{"formula": "Sc2BiSe", "sg": "R-3m", "case": "compare: mixture", "xc": "BEEF-vdW", "formation energy calculated with the BEEF-vdW functional [eV/atom]": -1.054, "BEEF-vdW ensemble spread in E_form [eV/atom]": 0.204, "spread in the energy relative to the mixture of competing phases [meV per atom]": 24, "proportion of ensemble members predicting it to be more stable than the competing-phase mixture [%]": 1}